indium gallium zinc oxide (R3m, #160), Hf dopant on an In site (Hf_In), ordered approximant, net defect charge +1 e / DFT-r2SCAN / radial distance R of the 6 nearest O atoms from Hf 2.10 Å / Hf–O stretching force constant for the 6 nearest O neighbors 4.9 eV/Å²
rutile SnO2 (P42/mnm), Hf on Sn's site, neutral / DFT-PBEsol / radial distance R of the 4 nearest O atoms from Hf 2.07 Å / Hf–O stretching force constant for the 4 nearest O neighbors 6.3 eV/Å² / Hf–O distance (5th to 6th nearest O atoms) 2.07 Å / bond-stretching force constant k between Hf and its 5th through 6th closest O atoms 5.7 eV/Å²